{"formula": "monoclinic TiV₅", "sg": "C2/m, monoclinic", "xc": "MEAM (force field)", "remark": "without LO-TO splitting", "highest-frequency Γ mode without LO–TO splitting [1/cm]": 357}
{"formula": "Zr4PdAu", "sg": "P4/mmm", "xc": "DFT (PBEsol)", "remark": "without LO-TO splitting", "highest-frequency Γ mode without LO–TO splitting [1/cm]": 224}
{"formula": "monoclinic ordered In₀.₅Al₀.₅S", "sg": "C2, monoclinic", "xc": "PET-OMat-S (machine-learned potential)", "remark": "doubtful: it relaxed to a cell whose proportions differ from the given one's by over 8%; without LO-TO splitting", "highest-frequency Γ mode without LO–TO splitting [1/cm]": 493}
{"formula": "tetragonal V₅GaAl₂", "sg": "I4/mmm, tetragonal", "xc": "PET-OMat-S (machine-learned potential)", "remark": "without LO-TO splitting", "highest-frequency Γ mode without LO–TO splitting [1/cm]": 391}
{"formula": "HfCo6Ga5", "sg": "Cmmm", "xc": "DFT (PBEsol)", "remark": "without LO-TO splitting", "highest-frequency Γ mode without LO–TO splitting [1/cm]": 271}
{"formula": "orthorhombic ordered In₀.₆Ga₀.₄As₀.₆Sb₀.₄", "sg": "Imm2, orthorhombic", "xc": "DFT (PBEsol)", "remark": "without LO-TO splitting", "highest-frequency Γ mode without LO–TO splitting [1/cm]": 231}
{"formula": "tetragonal Li₂CdSiS₄", "sg": "I4̄, tetragonal", "xc": "DFT (PBEsol)", "remark": "without LO-TO splitting", "highest-frequency Γ mode without LO–TO splitting [1/cm]": 503}
{"formula": "Sc4RuPd3", "sg": "P4/mmm", "xc": "DFT (PBEsol)", "remark": "without LO-TO splitting", "highest-frequency Γ mode without LO–TO splitting [1/cm]": 315}
{"formula": "monoclinic Ca₂Bi₃", "sg": "C2/m, monoclinic", "xc": "PET-OMat-S (machine-learned potential)", "remark": "without LO-TO splitting", "highest-frequency Γ mode without LO–TO splitting [1/cm]": 163}
{"formula": "tetragonal Ta₂WB₂", "sg": "P4/mbm, tetragonal", "xc": "DFT (PBEsol)", "remark": "without LO-TO splitting", "highest-frequency Γ mode without LO–TO splitting [1/cm]": 607}
{"formula": "orthorhombic HfSbTe", "sg": "Immm, orthorhombic", "xc": "SevenNet-0 (machine-learned potential)", "remark": "doubtful: it relaxed to a cell whose proportions differ from the given one's by over 8%; without LO-TO splitting", "highest-frequency Γ mode without LO–TO splitting [1/cm]": 199}
{"formula": "Mg4NiCu", "sg": "P4/mcc", "xc": "MACE-MPA-0 (machine-learned potential)", "remark": "without LO-TO splitting", "highest-frequency Γ mode without LO–TO splitting [1/cm]": 263}
{"formula": "tetragonal GaMoO₄F", "sg": "P4/nmm, tetragonal", "xc": "SevenNet-l3i5+D3(BJ) (machine-learned potential)", "remark": "without LO-TO splitting", "highest-frequency Γ mode without LO–TO splitting [1/cm]": 929}
{"formula": "tetragonal NbRu₃Ge₂", "sg": "P4/mmm, tetragonal", "xc": "DFT (PBEsol)", "remark": "without LO-TO splitting", "highest-frequency Γ mode without LO–TO splitting [1/cm]": 259}
{"formula": "orthorhombic SrCaZnAs₂", "sg": "Cmc2₁, orthorhombic", "xc": "DFT (PBEsol)", "remark": "without LO-TO splitting", "highest-frequency Γ mode without LO–TO splitting [1/cm]": 256}
{"formula": "hexagonal TaWGe", "sg": "P6̄2m, hexagonal", "xc": "PET-MAD-S 1.6 (machine-learned potential)", "remark": "without LO-TO splitting", "highest-frequency Γ mode without LO–TO splitting [1/cm]": 301}